DFT results

Crystal, Symmetry, System, Theory, Remark, Result, lab value
MnFeGe₂, No. 191, "(0001) biaxial strain, ε = +0.5%", PET-OMat-S (machine-learned potential), -, volume per atom 14.9 A^3/atom, -
ZnGePAs, I212121, "+2% uniaxial strain along [010], other dimensions held", DFT (PBE), -, ⟨dNN⟩ 2.419 Å; minimum first-shell distance around Ge 2.393 Å; longest Ge bond length in the first coordination shell 2.474 Å, -
ScGa₂AlO₆, No. 146, -, WC, doubtful, harmonic average of the effective mass of holes over crystal directions 2.034 m₀, -
ordered Sc₀.₅In₀.₅N, No. 156, -, HSE06 hybrid DFT, -, calculated bandgap 2.36 eV, -
Ti₅Nb, No. 25, -, DFT (PBEsol), -, cell parameter a 2.777 Å; b-axis lattice constant 4.560 Å; c 7.905 Å; crystallographic density Dx 5.512 g/cm³; ⟨dNN⟩ 2.678 Å; minimum first-shell distance around Ti 2.616 Å, -
double perovskite LiSr₂ReO₆, No. 225, -, HSE06@PBE, -, calculated minimum direct energy gap 3.514 eV, -
Hf₃Nb₃Al₂C₄, No. 164, uniaxially strained by -0.75% along [0001], DFT (PBE), -, volume per atom 14.4 A^3/atom, -
Au5Sn, R32, -4.5% uniaxial strain along [1-100], DFT-LDA, -, calculated bandgap 0.00 eV, "unstrained Au5Sn (R32): band gap = 0 eV (a metal, no gap)"
ScGaAl₂P₄, No. 123, "+3% biaxial strain in (001), no Poisson relaxation", r2SCAN meta-GGA, -, ⟨dNN⟩ 2.532 Å; minimum first-shell distance around Sc 2.652 Å; longest Sc bond length in the first coordination shell 2.671 Å, -
ScGaO₃, No. 221, -, optB88-vdW, without LO-TO splitting, highest Γ-point phonon frequency 776 cm-1, -
InAl₂AsP₂, No. 8, -, r2SCAN meta-GGA, -, volume per atom 22.8 A^3/atom, -
ordered Sn₀.₅Si₀.₅O₂, No. 109, "(001) biaxial strain, ε = +2.4%", r2SCAN meta-GGA, -, (001) out-of-plane strain -1.147 %, -
ordered Ge₀.₃₇₅Si₀.₆₂₅, No. 38, "(001) biaxial strain, ε = +4.5%", GFN1-xTB (tight binding), -, volume per atom 23.8 A^3/atom, -
LaBiAl₂O₆, No. 164, -, r2SCAN meta-GGA, -, electron effective mass 0.48 m₀, -
rock-salt TiN, Fm-3m, +1% uniaxial strain along [001], r2SCAN meta-GGA, without LO-TO splitting, highest Γ-point phonon frequency 525 cm-1, -
HfNbN₂, No. 187, -, r2SCAN meta-GGA, -, DOS near EF (about ±0.2 eV) 0.332 states/eV per atom; avg. Fermi velocity vF 4.660 10⁵ m/s, -